Calculated properties

Crystal; Symmetry; System; Functional; Remark; Result; measured
TlVF3; #221; -; r2SCAN meta-GGA; -; maximum local spin moment 2.419 Bohr magnetons; -
rhombohedral BiFeO3; R3c; -2% biaxial strain in the (10-10) plane; DFT-LDA; -; maximum local spin moment 3.815 Bohr magnetons; unstrained BiFeO3 (perovskite, R3c): ordered moment 3.7 μB (for Fe, neutron diffraction)
CuBi2MnO6; C2/m; -; HSE06 hybrid DFT; not the ground state; maximum local spin moment 2.763 Bohr magnetons; -
Ga2FeS4; #111; -; SCAN+rVV10; not the ground state; maximum local spin moment 3.377 Bohr magnetons; -
Mn2Fr2BrCl5; #38; -; SCAN+rVV10; not the ground state; maximum local spin moment 4.517 Bohr magnetons; -
CrSrF6; #149; -; PBEsol+SOC; -; "maximum local spin moment 1.898 Bohr magnetons; largest absolute orbital contribution to an atom's magnetic moment 0.190 Bohr magnetons"; -
RbGdS2; #166; -; LDA+U; -; maximum local spin moment 6.877 Bohr magnetons; -
NiC2N2SeS; #8; +1.5% [010] uniaxial strain; r2SCAN+rVV10; -; "maximum local spin moment 1.467 Bohr magnetons; strain-induced change in total energy 0.508 meV per atom; σ (uniaxial, tension positive) 0.651 GPa"; -
Tl2MoNaF6; #225; biaxially strained by +1% in the (111) plane; r2SCAN+rVV10; -; "maximum local spin moment 1.957 Bohr magnetons; strain-induced change in total energy 0.675 meV per atom; mean biaxial stress (tension positive) 0.690 GPa"; -
PbCoNb; #216; in the NbIrPb lattice; WC; -; maximum local spin moment 0.000 Bohr magnetons; -
FeLiF6; #148; -; PBEsol0; -; maximum local spin moment 2.551 Bohr magnetons; -
InNi4Nd; #216; in the NdNi4Cd lattice; DFT (PBEsol); -; maximum local spin moment 3.017 Bohr magnetons; -